DFT results

crystal  symmetry  system  functional  result
strontium tungsten oxide SrWO4  Cmc2_1  (110) surface plane, 3.7-Å-thick slab  DFT (PBEsol)  mean nearest-neighbour distance 1.889 Å; film thickness t from the outermost nuclear positions 2.737 Å; closest atom–atom distance 1.768 Å
Y2SiS  I41/amd  (100) surface, 11.2 Å film  r2SCAN meta-GGA  mean nearest-neighbour distance 2.804 Å; film thickness t from the outermost nuclear positions 8.764 Å; closest atom–atom distance 2.759 Å
Zr4GeC2As  -  (11-20)-cut slab, t ≈ 8 Å, outermost Zr atoms replaced with Hf  DFT (PBEsol)  mean nearest-neighbour distance 2.327 Å; thickness t measured between outermost atomic centres 7.353 Å; separation between a replacement atom and the closest atom in the rest of the thin film 2.165 Å
Ta-W-Mo compound TaWMo  -  (100)-cut slab, t ≈ 13 Å, outermost Mo atoms replaced with Co  DFT (PBEsol)  mean nearest-neighbour distance 2.644 Å; thickness t measured between outermost atomic centres 10.85 Å; separation between a replacement atom and the closest atom in the rest of the thin film 2.483 Å
Ti-Ta-Nb compound Ti2TaNb3  P-1  (010) surface plane, 10.7-Å-thick slab  r2SCAN meta-GGA  mean nearest-neighbour distance 2.704 Å; film thickness t from the outermost nuclear positions 9.109 Å; closest atom–atom distance 2.601 Å
tantalum manganese silicide Ta2Mn3Si  P6_3/mmc  (10-10) surface plane, 4.2-Å-thick slab  DFT (PBEsol)  mean nearest-neighbour distance 2.406 Å; film thickness t from the outermost nuclear positions 3.148 Å; closest atom–atom distance 2.165 Å
Sr3Mg2Al4  C2/m  (010) surface, 4.8 Å film  DFT (PBEsol)  mean nearest-neighbour distance 2.923 Å; film thickness t from the outermost nuclear positions 3.553 Å; closest atom–atom distance 2.658 Å
Ti6NO2  P-31m  (11-20) surface, 7.7 Å film  r2SCAN meta-GGA  mean nearest-neighbour distance 2.033 Å; film thickness t from the outermost nuclear positions 6.398 Å; closest atom–atom distance 1.966 Å
rhodium arsenide RhAs  -  (100)-cut slab, t ≈ 11 Å, outermost As atoms replaced with Sb  DFT (PBEsol)  mean nearest-neighbour distance 2.456 Å; thickness t measured between outermost atomic centres 10.95 Å; separation between a replacement atom and the closest atom in the rest of the thin film 2.636 Å
Ba-Cu-Sn compound BaCuSn  C2/m  (110) surface plane, 8.3-Å-thick slab  r2SCAN meta-GGA  mean nearest-neighbour distance 2.728 Å; film thickness t from the outermost nuclear positions 7.177 Å; closest atom–atom distance 2.481 Å
strontium zirconium selenide SrZrSe3  Pnma  (010) surface plane, 7.9-Å-thick slab  HSE06 hybrid DFT  mean nearest-neighbour distance 2.627 Å; film thickness t from the outermost nuclear positions 6.873 Å; closest atom–atom distance 2.496 Å
manganese nickel gold nitride Mn4NiAuN2  P-6m2  (11-20) surface plane, 5.6-Å-thick slab  DFT (PBEsol)  mean nearest-neighbour distance 2.022 Å; film thickness t from the outermost nuclear positions 4.294 Å; closest atom–atom distance 1.856 Å
La-Ir-Sn compound La6IrSn2  P-62m  (10-10) surface plane, 22.0-Å-thick slab  r2SCAN meta-GGA  mean nearest-neighbour distance 3.147 Å; film thickness t from the outermost nuclear positions 20.86 Å; closest atom–atom distance 2.879 Å
manganese oxide MnO2  -  (001)-cut slab, t ≈ 10 Å, outermost O atoms replaced with Se  DFT (PBEsol)  mean nearest-neighbour distance 1.918 Å; thickness t measured between outermost atomic centres 12.06 Å; separation between a replacement atom and the closest atom in the rest of the thin film 2.401 Å
CoCu2Al  R3m  (11-20) surface, 3.9 Å film  DFT (PBEsol)  mean nearest-neighbour distance 2.392 Å; film thickness t from the outermost nuclear positions 2.965 Å; closest atom–atom distance 2.194 Å
Tl3In2I5  C2/m  (100) surface, 14.0 Å film  HSE06 hybrid DFT  mean nearest-neighbour distance 3.288 Å; film thickness t from the outermost nuclear positions 12.67 Å; closest atom–atom distance 3.192 Å
Pt-Ag compound PtAg5  P-62m  (10-10) surface plane, 12.8-Å-thick slab  r2SCAN meta-GGA  mean nearest-neighbour distance 2.803 Å; film thickness t from the outermost nuclear positions 11.39 Å; closest atom–atom distance 2.782 Å
gold copper germanide Au5Cu4Ge  P4/mmm  (101) surface plane, 12.2-Å-thick slab  DFT (PBEsol)  mean nearest-neighbour distance 2.599 Å; film thickness t from the outermost nuclear positions 11.37 Å; closest atom–atom distance 2.522 Å
Ir-Rh-Zn-Al compound IrRhZnAl  F-43m  (110) surface plane, 8.4-Å-thick slab  r2SCAN meta-GGA  mean nearest-neighbour distance 2.549 Å; film thickness t from the outermost nuclear positions 6.660 Å; closest atom–atom distance 2.513 Å
Ca-Ag-Bi compound CaAgBi  P6_3mc  (10-10) surface plane, 12.5-Å-thick slab  r2SCAN meta-GGA  mean nearest-neighbour distance 2.943 Å; film thickness t from the outermost nuclear positions 11.36 Å; closest atom–atom distance 2.808 Å
terbium nickel phosphide TbNi2P2  I4/mmm  (100) surface plane, 5.7-Å-thick slab  DFT (PBEsol)  mean nearest-neighbour distance 2.331 Å; film thickness t from the outermost nuclear positions 3.997 Å; closest atom–atom distance 2.181 Å
palladium indium arsenide Pd3In2As  Cmc2_1  (100) surface plane, 11.6-Å-thick slab  DFT (PBEsol)  mean nearest-neighbour distance 2.546 Å; film thickness t from the outermost nuclear positions 10.04 Å; closest atom–atom distance 2.426 Å
CoS2Cl2 (001)  C2/m  7.0-Å-thick slab  r2SCAN meta-GGA  mean nearest-neighbour distance 2.104 Å; film thickness t from the outermost nuclear positions 6.040 Å; closest atom–atom distance 1.914 Å
In4SbTe3 (100)  I4/mmm  15.3-Å-thick slab  r2SCAN meta-GGA  mean nearest-neighbour distance 3.030 Å; film thickness t from the outermost nuclear positions 12.93 Å; closest atom–atom distance 2.937 Å